Simulation summary

MACE-MPA-0 (machine-learned potential) gives monoclinic Pb5Se6 [#12] a ΔE_f of -0.42 eV atom⁻¹.